Calculated properties

| Crystal | Symmetry | System | Theory | Result | measured |
|---|---|---|---|---|---|
| Ti₃Sc₂Si₄ | P2₁/c, No. 14 | - | r2SCAN | formation energy from the elements -0.87 eV atom⁻¹ | - |
| MnSiO3 | C2/c | - | r2SCAN+U | total magnetic moment per atom 0.00 μB/atom | - |
| ZnIn2SnP4 | I-4 | - | r2SCANh, of the electrons alone, at long wavelengths | birefringence 0.005; refractive index n 3.066 | - |
| Hg₄TeS₃ | Pmn2₁, No. 31 | - | HSE06 | calculated energy band gap 0.28 eV | - |
| Li₄CoMn₃P₄O₁₆ | Pm, No. 6 | - | r2SCAN+U | K0 94 GPa | - |
| V2Mn3Al | P-3m1 | (02-21) surface | r2SCAN | workfunction 3.72 eV | - |
| Ni₆LiSi₄ | P-6m2, No. 187 | - | r2SCAN | cell volume per atom 11.9 Å³ per atom | - |
| AlCdAsSe | R3m, No. 160 | carriers: electrons | a model fitted to full electron-phonon transport (PBEsol, on bands fitted to HSE06's) | n-type PF_max (averaged over directions, model fitted to full electron-phonon matrix elements) 8.1 μW/(cm K²) | - |
| C-type Gd₂O₃ | - | - | r2SCAN | K0 142 GPa | bulk modulus 188 GPa (C-type cubic, B0' fixed at 4) |
| GaIn₇O₁₂ | C2/c, No. 15 | - | HSE06 | formation energy from the elements -1.65 eV atom⁻¹ | - |
| Sc2Te | Pnma | (001) surface | r2SCAN+rVV10 | workfunction 3.64 eV | - |
| Co₃Ta₂Si (20-23) surface | P6₃/mmc, No. 194 | - | r2SCAN | surface energy γ 2.91 J m-2 | - |
| LaAgTe2 | P3m1 | (10-13) surface | r2SCAN | surface energy γ 0.32 J m-2 | - |
| Ta₃B₄ | Immm, No. 71 | - | r2SCAN | shear modulus of elasticity 225 GPa; elastic modulus 544 GPa | - |
| NiLi₄Sb₂O₈ | P2₁/c, No. 14 | - | r2SCAN+U | thermal-conductivity-weighted median phonon mean free path Λ50 at room temperature (Boltzmann transport, r2SCAN with Hubbard U) 39.7 nm; r2SCAN+U BTE 4ph share of heat-carrying phonon scattering at room temperature 5.0 % | - |
| Cu3PSe4 | Pmn21 | - | r2SCAN | total magnetic moment per atom 0.00 μB/atom | - |